ZnMnP2O7 in P-1; r²SCAN+U; distance between the nearest phosphorus and oxygen atoms: 1.52 Å; distance between the nearest zinc and oxygen atoms: 2.05 Å; distance between the nearest manganese and oxygen atoms: 2.10 Å
MnZr₅Sb₂ in I4/mcm, #140; r²SCAN; nearest-neighbour spacing d(Mn–Mn): 2.76 Å; nearest-neighbour spacing d(Zr–Zr): 2.76 Å; distance between the nearest zirconium and manganese atoms: 2.87 Å; distance between the nearest zirconium and antimony atoms: 2.92 Å
YTm₂Cs₃S₆ in C2/m, #12; r²SCAN+rVV10; distance between the nearest thulium and sulfur atoms: 2.72 Å; distance between the nearest yttrium and sulfur atoms: 2.76 Å; distance between the nearest cesium and sulfur atoms: 3.43 Å
Sr2CrPt4Ga3 in P-4m2; r²SCAN; distance between the nearest platinum and gallium atoms: 2.53 Å; distance between the nearest chromium and platinum atoms: 2.60 Å; distance between the nearest strontium and platinum atoms: 3.24 Å
Pu₂BaCs₂O₇ in I4/mmm, #139; r²SCAN+U; distance between the nearest plutonium and oxygen atoms: 1.97 Å; distance between the nearest barium and oxygen atoms: 2.94 Å; distance between the nearest cesium and oxygen atoms: 3.12 Å
MnPt2Au in P4/mmm; r²SCAN; distance between the nearest manganese and platinum atoms: 2.80 Å; distance between the nearest platinum and gold atoms: 2.80 Å
Ce₂Tl₃KSe₆ in C2/m, #12; r²SCAN+rVV10; distance between the nearest cerium and selenium atoms: 2.69 Å; distance between the nearest thallium and selenium atoms: 3.14 Å; distance between the nearest potassium and selenium atoms: 3.18 Å
AlB₁₂C₂ in Cm, #8; r²SCAN; distance between the nearest boron and carbon atoms: 1.55 Å; nearest-neighbour spacing d(B–B): 1.72 Å; distance between the nearest aluminum and carbon atoms: 1.90 Å
C₁₆H₄₈Si₈ in P1̄, #2; r²SCAN+rVV10; distance between the nearest carbon and hydrogen atoms: 1.09 Å; distance between the nearest silicon and carbon atoms: 1.88 Å; nearest-neighbour spacing d(Si–Si): 2.35 Å
TlLi₂AsBr₆ in R3̄, #148; r²SCAN+rVV10; distance between the nearest arsenic and bromine atoms: 2.65 Å; distance between the nearest lithium and bromine atoms: 2.68 Å; distance between the nearest thallium and bromine atoms: 3.27 Å
Ru₃W in P6₃/mmc, #194; r²SCAN; distance between the nearest tungsten and ruthenium atoms: 2.68 Å
Rb₂HAsO₄·2H₂O in P2₁/c, #14; r²SCAN; distance between the nearest hydrogen and oxygen atoms: 0.99 Å; distance between the nearest arsenic and oxygen atoms: 1.68 Å; distance between the nearest rubidium and oxygen atoms: 2.81 Å
HfMnRbS₃ in Cmcm, #63; r²SCAN; distance between the nearest manganese and sulfur atoms: 2.32 Å; distance between the nearest hafnium and sulfur atoms: 2.61 Å; distance between the nearest rubidium and sulfur atoms: 3.32 Å
CoCu₂Te₃ in C2/m, #12; r²SCAN; nearest-neighbour spacing d(Cu–Cu): 2.45 Å; distance between the nearest copper and tellurium atoms: 2.52 Å; distance between the nearest cobalt and tellurium atoms: 2.60 Å
VTi₂Sr₃O₈ in P3̄m1, #164; r²SCAN+U; distance between the nearest titanium and oxygen atoms: 1.78 Å; distance between the nearest vanadium and oxygen atoms: 2.09 Å; distance between the nearest strontium and oxygen atoms: 2.30 Å
MoHgCl₅ in P1̄, #2; r²SCAN+U+rVV10; distance between the nearest mercury and chlorine atoms: 2.31 Å; distance between the nearest molybdenum and chlorine atoms: 2.46 Å
C₁₀H₄F₂ in P2₁/c, #14; r²SCAN+rVV10; distance between the nearest carbon and hydrogen atoms: 1.07 Å; nearest-neighbour spacing d(C–C): 1.21 Å; distance between the nearest carbon and fluorine atoms: 1.34 Å
Zn₂PtMgAc in Imm2, #44; r²SCAN; distance between the nearest platinum and zinc atoms: 2.64 Å; nearest-neighbour spacing d(Zn–Zn): 2.68 Å; distance between the nearest magnesium and platinum atoms: 2.69 Å; distance between the nearest actinium and platinum atoms: 3.22 Å
CrPS₃ in Pnma, #62; r²SCAN+rVV10; distance between the nearest phosphorus and sulfur atoms: 2.13 Å; distance between the nearest chromium and sulfur atoms: 2.33 Å
leningradite V₂Cu₃PbO₈Cl₂; r²SCAN+U; distance between the nearest vanadium and oxygen atoms: 1.69 Å; distance between the nearest copper and oxygen atoms: 1.94 Å; distance between the nearest lead and oxygen atoms: 2.61 Å; distance between the nearest copper and chlorine atoms: 2.77 Å
Pd₆Ba₁₂Sb in Im3̄, #204; r²SCAN; nearest-neighbour spacing d(Pd–Pd): 2.75 Å; distance between the nearest barium and palladium atoms: 3.13 Å; distance between the nearest barium and antimony atoms: 4.07 Å
NbHTeS in R3m, #160; r²SCAN+rVV10; distance between the nearest niobium and hydrogen atoms: 2.00 Å; distance between the nearest niobium and sulfur atoms: 2.53 Å; distance between the nearest hydrogen and tellurium atoms: 2.73 Å
RhNi₂Sr in R3̄m, #166; r²SCAN; distance between the nearest nickel and rhodium atoms: 2.42 Å; distance between the nearest strontium and nickel atoms: 2.85 Å
Bi₃Y₄ in I4̄3d, #220; r²SCAN+rVV10; distance between the nearest yttrium and bismuth atoms: 3.15 Å
BaIr2GaSi in P4/nmm; r²SCAN; distance between the nearest iridium and silicon atoms: 2.45 Å; distance between the nearest iridium and gallium atoms: 2.58 Å; distance between the nearest barium and iridium atoms: 3.23 Å
La₅GeBi₂ in Pbam, #55; r²SCAN+rVV10; distance between the nearest lanthanum and germanium atoms: 2.95 Å; distance between the nearest lanthanum and bismuth atoms: 3.37 Å
TiHf₂N in Immm, #71; r²SCAN; distance between the nearest titanium and nitrogen atoms: 2.04 Å; distance between the nearest hafnium and nitrogen atoms: 2.23 Å
Ag₅Pd₂ in C2/m, #12; r²SCAN; nearest-neighbour spacing d(Ag–Ag): 2.82 Å; nearest-neighbour spacing d(Pd–Pd): 2.84 Å
Sn₃InRh₄Ca₂ in P4̄m2, #115; r²SCAN; distance between the nearest rhodium and tin atoms: 2.57 Å; distance between the nearest rhodium and indium atoms: 2.66 Å; distance between the nearest calcium and tin atoms: 3.37 Å
Sn₂CaSb in P4/mmm, #123; r²SCAN+rVV10; distance between the nearest calcium and antimony atoms: 3.24 Å; nearest-neighbour spacing d(Sn–Sn): 3.24 Å
C8H12F6N3P in P-1; r²SCAN+rVV10; distance between the nearest carbon and hydrogen atoms: 1.08 Å; distance between the nearest carbon and nitrogen atoms: 1.16 Å; distance between the nearest phosphorus and fluorine atoms: 1.61 Å
Ru₄Sr₃O₁₂ in I4/mmm, #139; r²SCAN; distance between the nearest ruthenium and oxygen atoms: 1.96 Å; distance between the nearest strontium and oxygen atoms: 2.51 Å